trigonal CdHgZn4S6 (No. 156), H_i^{0}, 36 atoms/cell | hybrid DFT (HSE06) (remark: doubtful) | net spin moment of the cell: 0.500 μB | largest spin moment on one atom: 0.119 μB
tetragonal ordered Sr0.8Ca0.2S (No. 139), V_S^{0} (next to 1 Ca and 5 Sr), 30 atoms/cell | DFT (PBEsol) (remark: doubtful) | net spin moment of the cell: 0.262 μB | largest spin moment on one atom: 0.011 μB
rhombohedral Mg2TeCl2 (No. 166), Sb_Te, 1-in-7 replacement | SCAN+rVV10 (remark: doubtful: the moment doesn't fit the electron count, so bands are partly filled on this k-mesh) | net spin moment of the cell: 0.777 μB | largest spin moment on one atom: 0.137 μB
zinc-blende CdTe (F-43m), Mo substituting for Cd, 1 in 16 | vdW-DF-C09 (remark: doubtful: a missing or small moment may come from starting with too little spin, or none) | net spin moment of the cell: 0.250 μB | largest spin moment on one atom: 0.214 μB
tetragonal Fe2AlGe (No. 123), Fe_Al^{0}, 32 atoms/cell | HISS (remark: doubtful) | net spin moment of the cell: 35.19 μB
SiO2 (C2), V substituting for Si (site 4 of 4), 12.5% V | DFT (r2SCAN) | net spin moment of the cell: 1 μB | largest spin moment on one atom: 0.792 μB
Sc3Ga3Al2N8 (Cmm2), Cd substituting for Al (site 2 of 2), 1 in 4 | r²SCAN+rVV10 | net spin moment of the cell: 1 μB | largest spin moment on one atom: 0.260 μB
CuAu-type CuInS2, Se_In, 1-in-8 replacement | DFT-LDA | net spin moment of the cell: 0.927 μB | largest spin moment on one atom: 0.141 μB
rhombohedral In2Al2BAs5 (No. 160), Hf_In (site 2 of 2), 1-in-8 replacement | hybrid DFT (HSE06) (remark: doubtful) | net spin moment of the cell: 0.500 μB | largest spin moment on one atom: 0.210 μB
tetragonal AgCu2VSe4 (No. 111), Ag_V^{0}, 32 atoms/cell | MS1 (remark: doubtful: the moment doesn't fit the electron count, so bands are partly filled on this k-mesh) | net spin moment of the cell: 3.196 μB | largest spin moment on one atom: 0.290 μB
monoclinic Rb2ThPbS4 (No. 10), Br_S (next to 1 Pb, 3 Rb and 2 Th), 6.25% Br-doped | MS1 | net spin moment of the cell: 0.998 μB | largest spin moment on one atom: 0.143 μB
Al10Ge2O19 (Cmc21), F substituting for O (site 15 of 15), 1 in 38 | DFT-LDA (remark: doubtful) | net spin moment of the cell: 0.001 μB | largest spin moment on one atom: 0.000 μB
rhombohedral UCdO4, Ga_Cd, 1-in-4 replacement | DFT (PBEsol) | net spin moment of the cell: 1 μB | largest spin moment on one atom: 0.245 μB
triclinic SrCuW2O8 (No. 2), La_Sr, 1-in-4 replacement | DFT (r2SCAN) (remark: doubtful: two programs disagree under PBEsol) | net spin moment of the cell: 3 μB
rhombohedral MgNi4O8 (No. 166), Cl_O (3-fold site), 1-in-16 replacement | PBEsol+U (remark: not the ground state) | net spin moment of the cell: 5 μB | largest spin moment on one atom: 1.709 μB
Mg2Zn3S4Se (Cm), neutral Mg vacancy (next to 3 S and 1 Se), 30-atom cell | optB88-vdW (remark: doubtful: the moment doesn't fit the electron count, so bands are partly filled on this k-mesh) | net spin moment of the cell: 1.487 μB | largest spin moment on one atom: 0.314 μB
rhombohedral KNa2YCl6 (No. 146), V_Cl^{0} (site 1 of 2), 30 atoms/cell | DFT (r2SCAN) | net spin moment of the cell: 1 μB | largest spin moment on one atom: 0.149 μB
trigonal CsRbCd2Sb2 (No. 164), Ge_Sb, 1-in-8 replacement | DFT-LDA (remark: doubtful: the run may have ended in a false, metastable or unconverged electronic or spin state) | net spin moment of the cell: 0.000 μB | largest spin moment on one atom: 0.000 μB
triclinic CuHgF5 (No. 2), Cd_Hg, 1-in-4 replacement | DFT (r2SCAN) | net spin moment of the cell: 0.000 μB | largest spin moment on one atom: 1.085 μB
ilmenite LiNbO3, Ba_Nb, 1-in-8 replacement | SOGGA | net spin moment of the cell: 3 μB | largest spin moment on one atom: 0.465 μB
hexagonal Y3CuSiSe7 (No. 173), Li_i^{0}, 24 atoms/cell | DFT (r2SCAN) (remark: doubtful) | net spin moment of the cell: 0.387 μB | largest spin moment on one atom: 0.082 μB
orthorhombic Y3CTe (No. 63), Gd_Y (14-fold site), 1-in-18 replacement | hybrid DFT (HSE06) (remark: doubtful) | net spin moment of the cell: 10.22 μB
rhombohedral Al6C3N2 (No. 166), Cu_Al (next to 3 C), 4.17% Cu-doped | DFT (PBEsol) (remark: doubtful) | net spin moment of the cell: 0.238 μB | largest spin moment on one atom: 0.033 μB
monoclinic TiSi7C8 (No. 8), B_C (site 6 of 8), 1-in-16 replacement | DFT (r2SCAN) | net spin moment of the cell: 1 μB | largest spin moment on one atom: 0.286 μB
tetragonal Ba3Fe2O5Te (No. 123), N_O (site 2 of 2), 1-in-15 replacement | DFT (r2SCAN) (remark: not the ground state) | net spin moment of the cell: 28.83 μB | largest spin moment on one atom: 3.851 μB
tetragonal GaBP2 (No. 115), H_i^{0}, 32 atoms/cell | DFT-LDA | net spin moment of the cell: 0.926 μB | largest spin moment on one atom: 0.186 μB
rhombohedral CsRb2Ag3Bi2 (No. 166), Pt_Ag, 1-in-12 replacement | r²SCAN+D3(BJ)-ATM | net spin moment of the cell: 1 μB | largest spin moment on one atom: 0.263 μB
layered LiNbO2, Mn_Li, 5.56% Mn-doped | r²SCAN+rVV10 | net spin moment of the cell: 4.025 μB | largest spin moment on one atom: 4.223 μB
trigonal MgCdZn2Te4 (No. 156), Bi_Te (next to 4 Zn), 1-in-16 replacement | DFT (PBEsol) (remark: doubtful: the moment doesn't fit the electron count, so bands are partly filled on this k-mesh) | net spin moment of the cell: 0.555 μB | largest spin moment on one atom: 0.105 μB
monoclinic Ca2CrTaO6 (No. 12), Ni_Cr, 1-in-4 replacement | DFT (PBEsol) (remark: not the ground state) | net spin moment of the cell: 10 μB | largest spin moment on one atom: 2.229 μB
monoclinic La2NiGeO6 (No. 12), V_La^{0}, 30 atoms/cell | DFT (PBEsol) (remark: not the ground state) | net spin moment of the cell: 3 μB | largest spin moment on one atom: 0.816 μB
ilmenite-type ZnSiO3, Na_Zn, 1-in-8 replacement | DFT-LDA (remark: doubtful: the moment doesn't fit the electron count, so bands are partly filled on this k-mesh) | net spin moment of the cell: 0.873 μB | largest spin moment on one atom: 0.059 μB